| compound | system | theory | remark | result |
|---|---|---|---|---|
| amorphous HfO2 with 6.7 OH per nm² | reaction O-H* + HfCp(NMe2)3 → O-Hf(C5H5)(NMe2)2* + HNMe2 (HfCp(NMe2)3 = (cyclopentadienyl)tris(dimethylamido)hafnium) at a full inhibitor layer of 1-hexyne (bound by BuCCH + OH* → C6H9* + H2O; 5.0 per nm²), less one molecule per cell,, 1.19 nm² cell | rev-vdW-DF2//r²SCAN+rVV10 | not checked against measurements; from a constrained structure, not a true saddle; one patch of a glass that a learned potential made | ΔE_TS (vs. separated reactants) 3.06 eV; activation barrier from the adsorbed state 3.75 eV; transition-state energy difference between the inhibited and uninhibited surfaces (inhibited − uninhibited, each at its best site) 4.46 eV |
| clean TiN(100) surface | bis(ethylcyclopentadienyl)ruthenium adsorbed on a full inhibitor layer of diethyl disulfide (bound by Et2S2 → 2 C2H5S*; 2.8 per nm²), 1.78 nm² cell | r²SCAN+rVV10 | not checked against measurements; its electronic state is in doubt | E_ads of the molecule (negative = bound) -0.66 eV |
| α-cristobalite SiO2(101) surface with 4.9 Si-H groups per nm² | reaction Si-H* + Ru(PhEt)(Et-chd) → Si-Ru(PhEt)(Et-chd·H)* (Ru(PhEt)(Et-chd) = (1-ethyl-1,4-cyclohexadiene)(ethylbenzene)ruthenium), 1.63 nm² cell, gas at 10 Pa | transition-state theory on r²SCAN+rVV10 | this method missed its lab check on sticking probabilities; a lower path may exist; with estimated vibrations | log₁₀ of the Arrhenius prefactor for the surface reaction starting from the adsorbed state, in s⁻¹, at 250 °C 13.4; decadic logarithm of the rate coefficient in s⁻¹ for reaction out of the adsorbed state at 250 °C -1.8 |